interstitial Ti in amorphous Si2N2O, in the 0 charge state, mean over the most stable site of each cell by r²SCAN (remark: a learned potential made the glass; the guest binds to a flaw of the glass in some cells) → total spin magnetic moment 1.3 Bohr magnetons
interstitial H near the interface of nitrided SiO2 on Si(110), 9.4 Å deep in the Si from interface 1, bonds to 2 Si at charge +1 vs. 1 Si at charge -1 by HSE06 (remark: one site in one model) → net spin moment of the cell at charge +1 0.00 Bohr magnetons, distance from the H atom to its nearest bonded neighbor, Si, in the +1 charge state 1.598 Å, partial charge of the hydrogen atom from intrinsic atomic orbitals, charge state +1 -0.13 e
nitrogen on the oxygen site near the Al2SiO5/GaN(0001) interface, 0.8 Å inside the amorphous Al2SiO5 from interface 1, where it meets the Ga face (0001) of GaN, site with bonds to 2 Al and 1 Ga by HSE06 (remark: one site in one model) → net spin moment of the cell at charge 0 1 Bohr magnetons, distance from the N atom to its nearest bonded neighbor, Al, in the 0 charge state 1.875 Å, partial charge of the nitrogen atom from intrinsic atomic orbitals, charge state 0 -0.68 e, largest local magnetic moment by Hirshfeld analysis, on N, charge state 0 0.77 Bohr magnetons
C in place of O with additional H near the interface of amorphous SiO2 atop amorphous InGaZnO4 in model 2, in the amorphous InGaZnO4, 3.7 Å away from interface 1 by HSE06 (remark: one site in one model) → net spin moment of the cell at charge +2 1 Bohr magnetons, largest local magnetic moment by Hirshfeld analysis, on C, charge state +2 0.41 Bohr magnetons
W on Si's site near the interface of pseudomorphic Si0.75Ge0.25 on Si(001), depth 2.1 Å in Si0.75Ge0.25 from interface 1, 4 Si nearest neighbours by HSE06 (remark: one site in one model) → net spin moment of the cell at charge 0 2 Bohr magnetons, distance from the W atom to its nearest bonded neighbor, Si, in the 0 charge state 2.440 Å, partial charge of the tungsten atom from intrinsic atomic orbitals, charge state 0 0.42 e, largest local magnetic moment by Hirshfeld analysis, on W, charge state 0 1.57 Bohr magnetons
one H2 molecule on free-standing monolayer 1H-MoSe2 with a vacancy of one Mo and three of its Se neighbours (cut from the upper face), bond-broken, chemisorbed state by r2SCAN+rVV10 (remark: the defect has reconstructed, with an atom moved to another site; one such state, which may not be the lowest) → net magnetic moment 0.00 Bohr magnetons
Ga vacancy near the interface of coherently strained Al0.5Ga0.5N on GaN(0001), 1.6 Å from interface 1 toward the Al0.5Ga0.5N interior, Ga-face ((0001)) GaN abutting Al0.5Ga0.5N, 4 N neighbour shell by HSE06 (remark: one site in one model) → net spin moment of the cell at charge -1 2 Bohr magnetons, minimum N–N distance across the vacancy (q = -1) 3.42 Å, largest local magnetic moment by Hirshfeld analysis, on N, charge state -1 0.72 Bohr magnetons
a Si vacancy near the interface of HfO2/SiO2 on Si0.75Ge0.25(001) strained to Si, 3.1 Å into the Si0.75Ge0.25 from interface 4, the lower (001) face of Si0.75Ge0.25 against SiO2, at a site bonded to 2 Ge + 2 Si by HSE06 (remark: one site in one model) → net spin moment of the cell at charge +1 1 Bohr magnetons, minimum Ge–Ge distance across the vacancy (q = +1) 2.93 Å, largest local magnetic moment by Hirshfeld analysis, on Si, charge state +1 0.51 Bohr magnetons
O_i near the a-Al2O3/a-In3GaZn2O8 interface, 2.9 Å deep in amorphous Al2O3 measured from interface 2, +2 state with 2 Al and 1 In neighbours, -2 state with 2 Al and 1 Zn neighbours by HSE06 (remark: one site in one model; the defect moves or rebonds away from this site) → net spin moment of the cell at charge 0 0.00 Bohr magnetons, distance from the O atom to its nearest bonded neighbor, Al, in the 0 charge state 1.736 Å, partial charge of the oxygen atom from intrinsic atomic orbitals, charge state 0 -0.87 e
Al dangling bond (backed by three N) with added NH2 near the interface of Si3N4 on the polar faces of Al0.25Ga0.75N, interface 1: metal-face Al0.25Ga0.75N(0001)/Si3N4, 0.7 Å into Al0.25Ga0.75N by HSE06 (remark: one site in one model; its depth differs with its charge) → net spin moment of the cell at charge 0 0.00 Bohr magnetons
C dangling bond (backed by three C, a C on a Si site of the top layer) with added NH2 near the interface of SiO2 on the polar faces of 4H-SiC (model 4), 1.1 Å inside 4H-SiC from interface 1, SiO2/4H-SiC on the (0001) Si face by HSE06 (remark: one site in one model; the defect moves or rebonds away from this site; a broken-symmetry spin state; its depth differs with its charge) → net spin moment of the cell at charge +2 0.00 Bohr magnetons, largest local magnetic moment by Hirshfeld analysis, on C, charge state +2 -0.21 Bohr magnetons
O vacancy near an interface of the HfO2/SiO2/Si(110) stack, 0.3 Å into amorphous SiO2 from interface 2, the first SiO2/HfO2 interface, site bonded to 1 Hf + 1 Si by HSE06 (remark: one site in one model) → net spin moment of the cell at charge +1 1 Bohr magnetons, shortest distance between neighboring atoms across the vacancy, Si-Hf, charge state +1 4.25 Å, largest local magnetic moment by Hirshfeld analysis, on Hf, charge state +1 0.37 Bohr magnetons